Computed values

Task: estimate the r²SCAN+rVV10 with independent particles and G0W0's gap, at long wavelengths result for beta-TeI [C2/m].
Answer: independent-particle birefringence Δn in the long-wavelength limit 0.525 and independent-particle refractive index in the long-wavelength limit 3.38

Q: What does r²SCAN+rVV10 give for BaCdSb2 [I4/mmm]?
A: The V/N is 31.8 Å3/atom.

Task: estimate the r²SCAN+rVV10 result for LuMoN₃ [Pna2₁] (remark: without LO-TO splitting).
Answer: maximum zone-center phonon frequency (no LO-TO splitting) 928 cm⁻¹

Q: What does r²SCAN+rVV10 give for Ca₃SnF₄ [P4/mmm]?
A: The theoretical density is 3.76 g/cm3, the energy relative to the most stable decomposition products is 29 meV per atom, the E_coh is 5.09 eV atom⁻¹ and the DOS at the Fermi level is 0.15 per eV per atom.

Q: What does r²SCAN+rVV10 give for LuAl₃C₃ [P6₃/mmc]?
A: The largest principal effective mass of holes is 1.03 m_e, the splitting between the top two valence bands at the VBM is 0.30 eV, the minimum energy separation to the next conduction band for states near the CBM is 0.17 eV, the closest approach in energy of the top valence band to the next lower band around the VBM is 0.21 eV and the limited conduction-band density-of-states mass is 0.85 m_e.

Q: What does DFT (r2SCAN) give for LiNiZrN₂ [P3m1]?
A: The theoretical density is 6.00 g/cm3, the E_coh is 5.21 eV atom⁻¹ and the DOS at the Fermi level is 0.30 per eV per atom.

Q: What does DFT-PBEsol give for Sr5Au4 [P21/c] (wavelength: 633, thickness: 10)?
A: The b* value is 27, the C* is 28, the flat-surface solar absorptance is 38 %, the luminous transmittance in daylight (10 nm film) is 49 %, the hyperbolic bandwidth is 0.00 eV and the absolute reflectance anisotropy between polarizations at 633 nm is 4 points.

Q: What does DFT (r2SCAN) give for ErScO₃ [R3c] (spin-restricted) (remark: 4f levels left out)?
A: The calculated Eg^dir is 5.20 eV.

Task: estimate the optB86b-vdW result for MgPtI6 [P-31m].
Answer: theoretical density 5.60 g/cm3 and energy relative to the most stable decomposition products 30 meV per atom

Task: estimate the DFT (r2SCAN) result for Mn₂PdAu [I4/mmm].
Answer: ΔHf -0.43 eV atom⁻¹

Q: What does hybrid DFT (HSE06) give for K₃Si₃B₂O₁₀Br [C2]?
A: The calculated Eg is 6.39 eV.

Q: What does DFT (r2SCAN) give for Ga₃AsP₂ [P3m1]?
A: The theoretical density is 4.55 g/cm3, the energy relative to the most stable decomposition products is 9 meV per atom and the E_coh is 3.52 eV atom⁻¹.

Task: estimate the DFT (r2SCAN) result for LiSi₈ [Cm].
Answer: ΔHf 0.07 eV atom⁻¹

Task: estimate the PBEsol, for one domain at 0 K result for Ba₂BiVO₆ [Cmc2₁].
Answer: magnitude of the longitudinal piezoelectric coefficient d33 along c 2.1 pC/N

Task: estimate the r²SCAN, of the electrons alone result for Li2PoO3 [C2/c].
Answer: refr. index 2.371 and birefringence 0.378

Q: What does r²SCAN, of the electrons alone, at long wavelengths give for olivine-type Mg₂SnSe₄?
A: The refr. index is 2.478 and the birefringence is 0.239.